mu-Nb6Ni7 / DFT-r2SCAN / nearest neighbours (Ni–Ni): 2.41 Å / nearest neighbours (Nb–Nb): 2.60 Å / nearest neighbours (Nb–Ni): 2.66 Å
Rb3TlNp2Se6 (No. 12) / r2SCAN+rVV10 / nearest neighbours (Np–Se): 2.68 Å / nearest neighbours (Tl–Se): 3.19 Å / nearest neighbours (Rb–Se): 3.29 Å
CaRhPdSn (No. 216) / DFT-r2SCAN / nearest neighbours (Ca–Rh): 2.87 Å / nearest neighbours (Pd–Sn): 2.87 Å / nearest neighbours (Rh–Sn): 2.87 Å
CaYPdGa (No. 38) / DFT-r2SCAN / nearest neighbours (Pd–Ga): 2.70 Å / nearest neighbours (Y–Ga): 3.03 Å / nearest neighbours (Ca–Ga): 3.05 Å
NaLiZn2F8 (No. 12) / DFT-r2SCAN / nearest neighbours (Zn–F): 1.84 Å / nearest neighbours (Li–F): 2.00 Å / nearest neighbours (Na–F): 2.18 Å
Cu2MnSnTe2S2 (No. 5) / DFT-r2SCAN / nearest neighbours (Cu–S): 2.29 Å / nearest neighbours (Mn–S): 2.42 Å / nearest neighbours (Sn–S): 2.49 Å / nearest neighbours (Cu–Te): 2.60 Å
Na2MgGeS4 (No. 82) / DFT-r2SCAN / nearest neighbours (Ge–S): 2.22 Å / nearest neighbours (Mg–S): 2.43 Å / nearest neighbours (Na–S): 2.71 Å
HgNi2F6 (No. 162) / r2SCAN+U / nearest neighbours (Ni–F): 2.00 Å / nearest neighbours (Hg–F): 2.32 Å
MgRhIr2 (No. 74) / DFT-r2SCAN / nearest neighbours (Mg–Ir): 2.72 Å / nearest neighbours (Mg–Rh): 2.72 Å / nearest neighbours (Rh–Ir): 2.72 Å
delta-ZnAu2(CN)4 (C2/c) / DFT-r2SCAN / nearest neighbours (C–N): 1.16 Å / nearest neighbours (Zn–N): 1.95 Å / nearest neighbours (Au–C): 1.97 Å
Pb2OsO5 (No. 71) / DFT-r2SCAN / nearest neighbours (Os–O): 1.91 Å / nearest neighbours (Pb–O): 2.40 Å
BaYPd2 (No. 123) / DFT-r2SCAN / nearest neighbours (Y–Pd): 2.97 Å / nearest neighbours (Ba–Pd): 3.44 Å
scheelite-type europium(II) tungstate / DFT-r2SCAN / nearest neighbours (W–O): 1.80 Å / nearest neighbours (Eu–O): 2.54 Å
LiTl2AsBr6 (No. 148) / r2SCAN+rVV10 / nearest neighbours (As–Br): 2.64 Å / nearest neighbours (Li–Br): 2.69 Å / nearest neighbours (Tl–Br): 3.30 Å
bismuth selenoiodide (No. 11) / r2SCAN+rVV10 / nearest neighbours (Bi–Se): 2.81 Å / nearest neighbours (Bi–I): 3.24 Å
C9H18Cl4N3O2P3 (P-1) / r2SCAN+rVV10 / nearest neighbours (C–H): 1.09 Å / nearest neighbours (C–O): 1.46 Å / nearest neighbours (C–C): 1.52 Å / nearest neighbours (P–O): 1.57 Å / nearest neighbours (P–N): 1.58 Å / nearest neighbours (P–Cl): 2.00 Å
NaV2Br6 (No. 12) / r2SCAN+U+rVV10 / nearest neighbours (V–Br): 2.58 Å / nearest neighbours (Na–Br): 2.92 Å
Na2RaU2O7 (No. 139) / r2SCAN+U / nearest neighbours (U–O): 2.00 Å / nearest neighbours (Na–O): 2.33 Å / nearest neighbours (Ra–O): 3.00 Å
Na2Sc2PaSe6 (C2/m) / r2SCAN+rVV10 / nearest neighbours (Sc–Se): 2.73 Å / nearest neighbours (Pa–Se): 2.84 Å / nearest neighbours (Na–Se): 2.94 Å
BaLa2F8 (No. 12) / DFT-r2SCAN / nearest neighbours (La–F): 2.38 Å / nearest neighbours (Ba–F): 2.70 Å
Ti2NbZn2 (No. 2) / DFT-r2SCAN / nearest neighbours (Zn–Zn): 2.52 Å / nearest neighbours (Ti–Zn): 2.69 Å / nearest neighbours (Nb–Zn): 2.76 Å
YRuIn2 (Cmcm) / DFT-r2SCAN / nearest neighbours (Ru–In): 2.77 Å / nearest neighbours (Y–Ru): 2.92 Å
Tl3NpBr6 (No. 14) / r2SCAN+U / nearest neighbours (Np–Br): 2.91 Å / nearest neighbours (Tl–Br): 3.27 Å
RbBaNbSe4 (P21/m) / r2SCAN+rVV10 / nearest neighbours (Nb–Se): 2.39 Å / nearest neighbours (Ba–Se): 3.29 Å / nearest neighbours (Rb–Se): 3.47 Å
AgAu4Sb (No. 65) / DFT-r2SCAN / nearest neighbours (Au–Au): 2.88 Å / nearest neighbours (Ag–Au): 2.91 Å / nearest neighbours (Au–Sb): 2.92 Å
MgPd2Pt (No. 123) / DFT-r2SCAN / nearest neighbours (Mg–Pd): 2.77 Å / nearest neighbours (Pd–Pt): 2.77 Å
NiV5(PO4)6 (No. 1) / r2SCAN+U / nearest neighbours (P–O): 1.48 Å / nearest neighbours (V–O): 1.83 Å / nearest neighbours (Ni–O): 1.97 Å
Ba2CuGa2 (No. 12) / DFT-r2SCAN / nearest neighbours (Ga–Ga): 2.46 Å / nearest neighbours (Cu–Ga): 2.50 Å / nearest neighbours (Ba–Cu): 3.29 Å / nearest neighbours (Ba–Ga): 3.31 Å
Cs2NiCdH6 (No. 225) / DFT-r2SCAN / nearest neighbours (Ni–H): 1.51 Å / nearest neighbours (Cd–H): 2.91 Å / nearest neighbours (Cs–H): 3.21 Å
Mg2AuIn (No. 123) / DFT-r2SCAN / nearest neighbours (Mg–Au): 2.81 Å / nearest neighbours (Mg–In): 3.16 Å
Zr2GaAl2 (No. 43) / DFT-r2SCAN / nearest neighbours (Ga–Al): 2.65 Å / nearest neighbours (Zr–Ga): 2.83 Å
Cs2PbMnF6 (No. 225) / r2SCAN+U / nearest neighbours (Mn–F): 2.13 Å / nearest neighbours (Pb–F): 2.44 Å / nearest neighbours (Cs–F): 3.23 Å